First-principles data

Crystal & Symmetry & System & Functional & Remark & Activation energy for Si-vacancy-mediated diffusion at equilibrium under Zr-rich conditions, referenced to the most stable site [eV] & Activation energy for Si-vacancy-mediated diffusion at equilibrium under Si-rich conditions, referenced to the most stable site [eV] \\
\hline
ZrSi2 & Cmcm & dissolved Cd, rich limits set by the pure elements or spontaneous vacancies, ignoring other compounds & r²SCAN & this method missed its lab check & 1.42 & 2.21 \\